## Be2GdGeSi (I4mm, #107)
r2SCAN results
D_calc: 5.95 g/cm³
E_hull (compound itself excluded from the hull): 97 meV atom⁻¹
crystal binding energy relative to isolated atoms: 4.37 eV/atom
D(EF): 0.28 per eV per atom

## BaSiO3 (R-3m)
r2SCAN results
D_calc: 5.98 g/cm³
E_hull (compound itself excluded from the hull): 256 meV atom⁻¹
crystal binding energy relative to isolated atoms: 6.03 eV/atom
lab value: BaSiO3 (orthorhombic, P212121): density 4.399 g/cm³ (298 K)

## CrVO4 (Pnc2)
r2SCAN results
D_calc: 4.76 g/cm³
crystal binding energy relative to isolated atoms: 5.72 eV/atom

## P4S14 (P-1, #2)
r2SCAN results
D_calc: 1.69 g/cm³
E_hull (compound itself excluded from the hull): 44 meV atom⁻¹
crystal binding energy relative to isolated atoms: 3.18 eV/atom

## boron selenide (Pnma, #62)
r²SCAN+rVV10 results
D_calc: 3.52 g/cm³
E_hull (compound itself excluded from the hull): 116 meV atom⁻¹
crystal binding energy relative to isolated atoms: 4.22 eV/atom

## FeSb2Y6 (Pmm2, #25)
r2SCAN results
D_calc: 5.57 g/cm³
E_hull (compound itself excluded from the hull): 16 meV atom⁻¹
crystal binding energy relative to isolated atoms: 4.47 eV/atom

## FeRhTe (F-43m)
r2SCAN results
D_calc: 8.45 g/cm³
E_hull (compound itself excluded from the hull): 206 meV atom⁻¹
crystal binding energy relative to isolated atoms: 4.25 eV/atom

## Li2NiO2F (C2/m)
r²SCAN+U results
D_calc: 4.14 g/cm³
E_hull (compound itself excluded from the hull): 7 meV atom⁻¹

## Au2Ho (Imma, #74)
PBE results
D_calc: 14.19 g/cm³
E_hull (compound itself excluded from the hull): 110 meV atom⁻¹
D(EF): 0.50 per eV per atom

## Ho3S6Sc (R3, #146)
r²SCAN+rVV10 results
D_calc: 5.13 g/cm³

## F6K2PdRh (P4/m, #83)
r2SCAN results
D_calc: 4.41 g/cm³
E_hull (compound itself excluded from the hull): 105 meV atom⁻¹
crystal binding energy relative to isolated atoms: 3.76 eV/atom
D(EF): 0.16 per eV per atom

## C2TaW (R-3m, #166)
r²SCAN+rVV10 results
D_calc: 15.13 g/cm³
E_hull (compound itself excluded from the hull): 230 meV atom⁻¹
crystal binding energy relative to isolated atoms: 8.27 eV/atom
D(EF): 0.37 per eV per atom

## Co2VO4 (Imma)
r²SCAN+U results
D_calc: 5.22 g/cm³
E_hull (compound itself excluded from the hull): -9 meV atom⁻¹

## CsScCl3 (P63/mmc)
r²SCAN+U results
D_calc: 3.26 g/cm³
E_hull (compound itself excluded from the hull): 9 meV atom⁻¹
D(EF): 0.39 per eV per atom

## AlSeBr7 (R3m)
r²SCAN+rVV10 results
D_calc: 3.47 g/cm³
E_hull (compound itself excluded from the hull): 39 meV atom⁻¹
crystal binding energy relative to isolated atoms: 2.49 eV/atom

## SrCO3 (Pmmn)
PBE results
D_calc: 3.24 g/cm³
crystal binding energy relative to isolated atoms: 6.00 eV/atom
lab value: SrCO3 (strontianite, Pnma): density 3.785 g/cm³ (X-ray density from cell)